compound, symmetry, case, functional, remark, result
half-Heusler yttrium platinum antimonide, -, -, HSE, -, net magnetic moment 0.00 μB/atom
(1 2 3) scheelite-type lithium gadolinium double molybdate surface, "I-4, #82", -, r2SCAN+U, perhaps lowered by a distortion, surface energy 0.65 J/m2
Co2RuGa, Fm-3m, -, r²SCAN, -, volume 12.4 Å³/atom
LiPd6In8, Pm-3m, -, r²SCAN, -, shear modulus 35 GPa; Young's modulus 94 GPa
TlAs (thallium arsenide), "C2/m, #12", (2 0 1) face, r²SCAN, -, work function 3.75 eV
Cd5Te4S, "R3m, #160", -, r2SCAN+rVV10, -, bulk modulus 45 GPa
HfS2Cl2, C2/m, -, r2SCAN+D4, -, lattice thermal conductivity in r2SCAN with dispersion forces at 300 K in the best direction 9.1 W/(m K)
Ca2MgAl2Si3O12, "P-1, #2", -, r²SCAN, -, density 3.36 g/cm³; energy above competing phases 6 meV/atom; cohesive energy 6.30 eV/atom
Lu3Th, P63/mmc, -, r²SCAN, -, volume 30.3 Å³/atom
MgCdSn2P4 (magnesium cadmium tin phosphide), "I-4, #82", -, r2SCAN+rVV10, -, lattice thermal conductivity along a at 300 K by the Boltzmann equation in r2SCAN 14.52 W/(m K); lattice thermal conductivity along b at 300 K by the Boltzmann equation in r2SCAN 14.52 W/(m K); lattice thermal conductivity along c at 300 K by the Boltzmann equation in r2SCAN 14.65 W/(m K); free path beyond which half of the heat is carried at 300 K by the Boltzmann equation in r2SCAN 310.0 nm; mean lattice thermal conductivity with one isotope of each element at 300 K by the Boltzmann equation in r2SCAN 15.34 W/(m K); share of the heat-carrying phonons' scattering that is by four-phonon collisions in r2SCAN with dispersion forces at 300 K 14.7 %
HfSnO4 (hafnium tin oxide), "P2/c, #13", -, HSE, -, theoretical least direct gap 5.25 eV; theoretical band gap with spin-orbit coupling 5.21 eV
(1 1 1) orthorhombic zinc monoarsenide surface, -, -, r2SCAN+rVV10, -, ionization energy 4.59 eV
PdIr2F9 (palladium iridium fluoride), "P-1, #2", -, r²SCAN, -, largest atomic moment 1.31 μB; magnetisation 0.00 T; lead of parallel spins over the best other order -10 meV per magnetic atom
V2O3F, Cmcm, -, r2SCAN+U, -, bulk modulus 143 GPa
Co4ZnGa11 intermetallic, "P2/m, #10", -, HSE, -, free path beyond which half of the heat is carried at 300 K by the Boltzmann equation in HSE06 32.9 nm; share of the heat-carrying phonons' scattering that is by four-phonon collisions at 300 K by the Boltzmann equation in HSE06 7.2 %
AuGaSe2 (gold gallium selenide), "I-42d, #122", -, HSE06 with spin-orbit coupling, -, band gap with spin-orbit coupling in HSE06 0.00 eV